Calculated properties

r²SCAN+rVV10 run on CuGaCl4 [P-42c] finished: density = 3.23 g/cm3, E_hull (compound itself excluded from the hull) = -34 meV per atom, cohesive energy E_c = 3.22 eV/atom
r²SCAN+U run on FeVSi2O6 [P21/c] finished: net magnetization = 0.00 μB per atom
r2SCAN meta-GGA run on Ta2WCo3Ga2As [C222] finished: bulk modulus = 206 GPa
HSE06+D3 run on K4Na2(O2)3 [Pbca] finished: calculated band-gap energy = 4.25 eV
r2SCAN meta-GGA run on La3Ga14Pb2 [I4/mmm] finished: formation energy = -0.42 eV/atom
HSE06 hybrid DFT run on Mn3Po(SeO3)8 [P-1] finished: density = 4.13 g/cm3, E_hull (compound itself excluded from the hull) = 17 meV per atom
r2SCAN meta-GGA run on Y2BiN [P4/nmm] finished: shear modulus μ = 27 GPa, Young's modulus = 73 GPa
r²SCAN+rVV10 run on (001) ZrWMoO8 surface [P21] finished: VBM depth below vacuum (semi-local functional) = 8.89 eV, electron affinity (semilocal DFT) = 7.14 eV
r²SCAN+rVV10 run on Mg4ON2 [R3m], (11-20) surface finished: surface energy σ = 1.62 J m⁻²
r²SCANh run on BiRhTi4Sn14O40 [P1] finished: formation energy = -2.04 eV/atom
r2SCAN meta-GGA run on CaBi7V8O32 [P1] finished: volume = 13.2 Å^3/atom
r2SCAN meta-GGA run on pyrite-type PtP2 [Pa-3] finished: calculated smallest valence-to-conduction band separation at the same k-point = 1.74 eV
r²SCAN+U run on Pb2ZnNi3O6 [P4/nmm] finished: net magnetization = 0.00 μB per atom
r²SCAN+rVV10 run on Rb3NbTeS3 [Pnma] finished: volume = 34.4 Å^3/atom
the study of doping limits (r²SCAN+rVV10, against HSE06's band edges) run on Ba3SnS5 [P4/ncc] finished: p-type pinning energy relative to the VBM = 0.65 eV, n-type doping limit (E_CBM − E_F) = 0.92 eV
r2SCAN meta-GGA run on Ta3BeB5 [Amm2] finished: net magnetization = 0.00 μB per atom
r2SCAN meta-GGA run on Cu8Ir4Te7I8 [P3m1] finished: volume = 28.3 Å^3/atom
HSE06 hybrid DFT run on half-Heusler HfPtSn finished: calculated band-gap energy = 1.22 eV
r2SCAN meta-GGA run on YMg4Cu [Cmmm] finished: net magnetization = 0.00 μB per atom
r²SCAN+U+rVV10 run on CuSiO3 [C2/m], (001) surface finished: surface energy σ = 0.15 J m⁻²
RPBE run on Rh2Pd6ZnIn7 [P4/mmm] (remark: +0.08 eV on another face) finished: hydrogen adsorption energy calculated with the RPBE functional = -0.27 eV
GLLB-SC run on ZnSc4Hf(AsO4)6 [Imm2] finished: calculated GLLB-SC band gap = 6.12 eV
r2SCAN meta-GGA run on MnAl [C2/m] finished: maximum local moment m_max = 3.29 μB, magnetization = 0.00 T, magnitude of the spin polarization at the Fermi level = 0.00 %, ferromagnetic stabilization energy relative to the lowest competing magnetic order = -44 meV per magnetic atom [expt.: MnAl (L1_0, P4/mmm): saturation magnetisation = 0.704 T; MnAl (τ, P4/mmm): ordered moment = 1.94 μB (for Mn)]
r²SCAN+rVV10 run on BiTcO5 [P-1] finished: net magnetization = 0.00 μB per atom